{"compound": "Ni4Co4AsP3", "space_group": "I4mm", "system": "under 10 GPa", "method": "r2SCAN", "relative change in volume ΔV/V0 [%]": -4.314}
{"compound": "AlGa2N3", "space_group": "P3m1", "system": "under 10 GPa", "method": "r2SCAN", "relative change in volume ΔV/V0 [%]": -4.418}
{"compound": "Sc2PBi", "space_group": "P63/mmc", "system": "under 1.5 GPa", "method": "r2SCAN", "relative change in volume ΔV/V0 [%]": -1.819}
{"compound": "B6P", "space_group": "R-3m", "system": "at 15 GPa", "method": "PBEsol", "relative change in volume ΔV/V0 [%]": -6.294}
{"compound": "GaB2N2P", "space_group": "I-4m2", "system": "under 6 GPa", "method": "r2SCAN", "relative change in volume ΔV/V0 [%]": -2.608}
{"compound": "WSTe", "space_group": "R3m", "system": "under 4.5 GPa", "method": "r²SCAN+D3(BJ)", "relative change in volume ΔV/V0 [%]": -6.940}
{"compound": "YLaCN2O2", "space_group": "P3m1", "system": "under 20 GPa", "method": "HSE06", "relative change in volume ΔV/V0 [%]": -12.25}
{"compound": "AgVZr", "space_group": "P4/nmm", "system": "under 2.5 GPa", "method": "r2SCAN", "relative change in volume ΔV/V0 [%]": -2.037}
{"compound": "Zn3Hg2Se4Te", "space_group": "R3m", "system": "under 4 GPa", "method": "r2SCAN", "relative change in volume ΔV/V0 [%]": -6.161}
{"compound": "TiPt2S2Se4", "space_group": "P3m1", "system": "at 2 GPa", "method": "r²SCAN+D3(BJ)", "relative change in volume ΔV/V0 [%]": -5.495}
{"compound": "Al2PSb", "space_group": "P3m1", "system": "at 2 GPa", "method": "r2SCAN", "relative change in volume ΔV/V0 [%]": -2.725}
{"compound": "chalcopyrite CuInS2", "space_group": "I-42d", "system": "at 1.5 GPa", "method": "r2SCAN", "relative change in volume ΔV/V0 [%]": -1.932}